DFT results

CaTiN2 in Pmmn, (001) surface plane, against: water by band alignment (HSE06, as a correction to r²SCAN) -> margin for making hydrogen at pH 7 by HSE06 2.42 eV, margin for making oxygen at pH 7 by HSE06 -1.81 eV, limiting margin for splitting neutral water by HSE06 -1.81 eV
delafossite CuCoO2 in R-3m, (11-20) surface, against: water by band alignment (HSE06, as a correction to r²SCAN) -> margin for making hydrogen at pH 7 by HSE06 0.80 eV, margin for making oxygen at pH 7 by HSE06 0.42 eV, limiting margin for splitting neutral water by HSE06 0.42 eV
ilmenite NaBiO3, (0001) surface plane, against: water by band alignment (HSE06, as a correction to r²SCAN) -> margin for making hydrogen at pH 7 by HSE06 -0.22 eV, margin for making oxygen at pH 7 by HSE06 1.64 eV, limiting margin for splitting neutral water by HSE06 -0.22 eV